{"compound": "a-In–Ga–Zn–O with cation ratio In:Ga:Zn = 1:1:4", "system": "In atom (bonded to 4 O; to 5 O without the defect; 2.41 Å from the defect) at an O vacancy (charge 0; the missing O was bonded to 1 In, 1 Ga and 2 Zn; nearest metals Ga at 1.6 Å, Zn at 1.7 Å, In at 2.4 Å, Zn at 2.6 Å and Zn at 3.3 Å)", "method": "r2SCAN meta-GGA", "remark": "not checked against measurements; a learned potential made the glass; with the core hole its sign may differ", "initial-state contribution to the In 1s binding energy shift from the average over In atoms in the defect-free film [eV]": 0.07, "initial-state In 1s core-level binding energy shift relative to the same atom in the defect-free structure [eV]": 0.31}
{"compound": "amorphous SiO₂ surface bearing 4.1 OH groups per nm²", "system": "reaction O-H* + (O)2Si(SiCl3)Cl* → (O)3Si(SiCl3)* + HCl (later ligand exchange; following O-H* + Si2Cl6 → O-Si(SiCl3)Cl2* + HCl and then O-H* + O-Si(SiCl3)Cl2* → (O)2Si(SiCl3)Cl* + HCl; the grafted Si is bonded to two O of the surface; SiCl3 = trichlorosilyl), 1.45 nm² supercell", "method": "rev-vdW-DF2//r2SCAN+rVV10", "remark": "r2SCAN+rVV10 missed its lab check on barriers; may be largely strain; one patch of a glass that a learned potential made", "activation energy [eV]": 2.65, "reverse barrier from the adsorbed products [eV]": 0.86}
{"compound": "Pd2PbBi", "space_group": "Cmc21", "system": "r2SCAN structure, axes b < a < c", "method": "r2SCAN + Boltzmann transport with a constant mean free path", "remark": "this method missed its lab check; the bands' parts of the mean Hall coefficient nearly cancel, so unequal scattering could change even its sign", "apparent carrier concentration from the magnitude of the mean Hall coefficient at 295 K [×10²² cm⁻³]": 22.0, "Hall-effect mobility at 295 K per nm of carrier mean free path [cm²/(V s)]": 0.140}
{"compound": "bare Si(100) p(2×2) surface with tilted dimers", "system": "C atom (in C3H8N; bonded to 2 H, N and C) of the adsorbed product of the step Hf(NEtMe)4 → Hf(NEtMe)3* + NEtMe*, coverage 0.85 × 10¹⁴ cm⁻²", "method": "HSE06 ΔSCF on r2SCAN+rVV10 geometries", "remark": "its lab check passed, but had no case like this; the product may have lower forms", "C 1s core-level binding energy (CLBE, from the surface's pre-adsorption vacuum level, aligned to one measured peak) [eV]": 290.41}